DFT results

cubic KAlO2(111) [Fd-3m] by DFT-r2SCAN => γ_surf 0.89 J m-2
Ce6HoO12 [R-3] by DFT-HSE06 (remark: 4f levels left out) => theoretical band-gap energy 0.18 eV
rhombohedral DyOF [R-3m] by DFT-r2SCAN => volumetric mass density 8.40 g/cm^3, decomposition energy ΔE_d (compound minus competing phases) -34 meV per atom [experimental value: DyOF (phase not stated): density = 8.18 g/cm³]
RuAuBe2 [Fm-3m] by the Boltzmann equation for a metal (on r2SCAN's electron-phonon coupling, with PBEsol's spin-orbit correction) => conduction-electron mean free path at 300 K calculated with r2SCAN plus any correction for spin-orbit interaction 23.2 nm, phonon contribution to the electrical resistivity at 300 K 4.52 μΩ·cm, r2SCAN square-wire resistivity ρ (w = 8 nm, T = 300 K, any SOC correction included) 16.1 μΩ·cm, Drude relaxation time at 300 K (r2SCAN, with any spin-orbit correction) 26.2 fs, ratio of worst-direction to best-direction resistivity in r2SCAN, after any SOC correction 1.00, lowest principal value of ρ_e-ph at 300 K from r2SCAN with any correction for spin-orbit interaction 4.52 μΩ·cm